Calculated properties

compound, symmetry, case, functional, remark, result
monoclinic Rb2PdPtO4, "Pm, #6", "neutral rubidium vacancy defect (Vac_Rb) (next to 6 O and 3 Pt), supercell size: 32 atoms", r2SCAN-L, "doubtful: the average over energy may be far from the value at the Fermi level itself, and can even change the other way", density of states within about 0.4 eV of the Fermi energy 0.777 states/eV per atom
rhombohedral SrNiSi2(11-20), "R3m, #160", 3.9 Å thick layer, r²SCAN, -, surface energy σ 1.0 J m⁻²
orthorhombic RuB2(110), -, 9.7 Å thick layer, MS0, -, density of states within about 0.2 eV of the Fermi energy 0.345 states/eV per atom
GaAl2N3, P31m, "neutral N vacancy (next to 4 Al), 36-atom cell", HSE06, doubtful, net magnetic moment of the simulation cell (spin only) 0.250 μB; largest local spin magnetic moment μ_spin 0.013 μB
Ni3Ti-type ZrPt3(0001), -, 20.8 Å thick layer, PBEsol, -, surface energy σ 2.1 J m⁻²
tetragonal TaFePd14, "P4/mmm, #123", "neutral iron-on-palladium antisite defect (Fe_Pd) (site 4 of 5), supercell size: 32 atoms", r²SCAN, -, density of states within about 0.4 eV of the Fermi energy 0.799 states/eV per atom; near-E_F spin polarization -16.15 %; net magnetic moment of the simulation cell (spin only) 12.52 μB; largest local spin magnetic moment μ_spin 3.473 μB
rhombohedral Sc2Rh3Sn2, "R3m, #160", "silicon at the tin position (Si_Sn) (11-fold site), 1-in-8 replacement", PBEsol, -, density of states within about 0.4 eV of the Fermi energy 0.443 states/eV per atom
BaSr5Mg4, P4/mmm, "neutral Sr interstitial, 40-atom cell", TM, -, density of states within about 0.4 eV of the Fermi energy 1.048 states/eV per atom